Calculated properties

Crystal, Space group, Case, Functional, Remark, Principal ¹⁷O hyperfine value (smallest in size) [MHz], Principal ¹⁷O hyperfine value (middle in size) [MHz], Principal ¹⁷O hyperfine value (largest in size) [MHz], Core-polarization part of the isotropic ¹⁷O hyperfine coupling [MHz]
tetragonal strontium titanate, -, "fluorine-magnesium pair (F_O–Mg_Ti), charge 0, spin 1/2, on the O site with 4 Sr and 2 Ti at a mean 2.49 Å, about C1 symmetry, nucleus: O with 1 Ti at 2.02 Å, 1 Mg at 2.04 Å and 3 Sr at 2.72 to 2.83 Å, with the most spin", DFT-HSE06, this charge is never the stable one; some of the distortion may be the host's own, 71.2, 72.3, -259, 94.4
sapphire (alumina), -, "gallium-gallium pair (Ga_Al–Ga_Al), charge -1, spin 1/2, about C1 symmetry, nucleus: O with 2 Al at 1.79 to 1.86 Å and 2 Ga at 1.99 to 2.00 Å, 2.0 Å from the atom with the most spin", DFT-HSE06, this charge is never the stable one, -170, -170, -218, 10.0
monoclinic zirconia, P21/c, "substitutional technetium impurity at the zirconium site (Tc_Zr), charge +1, spin 1, about C1 symmetry, nucleus: O with 1 Tc at 2.05 Å and 3 Zr at 2.18 to 2.31 Å, 2.05 Å from the atom with the most spin", DFT-HSE06, -, -1.40, 5.20, -8.28, 1.62
zircon-type hafnium silicate, -, "lanthanum-vacancy pair (La_Hf–V_O), charge +2, spin 1/2, about C1 symmetry, nucleus: O with 1 Si at 1.65 Å and 2 Hf at 2.10 to 2.88 Å, with the most spin", DFT-HSE06, the defect's images may have set the spin's place, 39.8, 40.9, -244, 80.1